Calculated properties

* indium metal, (001) thin film, about 7 Å thick: GGA-PBEsol (remark: doubtful) density of states within about 0.2 eV of the Fermi energy 0.344 states/eV per atom